compound & space group & system & functional & remark & result \\
\hline
ordered Mg$_{0.5}$Zn$_{0.5}$O(11$\bar{2}$0) surface & R3m & film thickness 4.8 Å & LDA & - & ionization energy 5.8 eV \\
W$_{3}$MoS$_{5}$Te$_{3}$ & Pm & - & PBE & doubtful & mean electron effective mass 0.73 m_e \\
ordered Al$_{0.5}$In$_{0.5}$N(110) surface & P4/mmm & film thickness 4.4 Å & PBEsol & - & ionization energy 3.9 eV \\
Hf$_{4}$ZrTi$_{3}$S$_{16}$ & P$\bar{3}$m1 & - & MACE-MPA-0+D3(BJ) (machine-learned potential) & doubtful: the cell and its end members may not have kept one structure & energy of mixing from HfZrS4 and HfTiS4 in the P-3m1 structure 0.497 meV/atom \\
TiCu2 & Cmcm & (001) surface, 8.7 Å film & PET-OMAD-S (machine-learned potential) & - & surface energy 1.7 J/m2 \\
NbSnS$_{4}$ & P2/m & nanosheet, 1-layer slab & PBE+D3(BJ) & - & mean distance to the nearest neighbour 2.498 Å; height between the outermost atoms 2.921 Å; lattice constant a 3.498 Å; lattice constant b 6.436 Å \\
ordered RuGe$_{0.25}$Si$_{0.75}$ & R3 & neutral $\mathrm{H_{i}}$ center, 32-atom host supercell, chemical potentials taken from the elemental phases & PET-MAD-S 1.6 (machine-learned potential) & - & formation energy 0.4 eV \\
InAlPSb(11$\bar{2}$0) surface & R3m & film thickness 8.4 Å & PBEsol & - & ionization energy 4.9 eV \\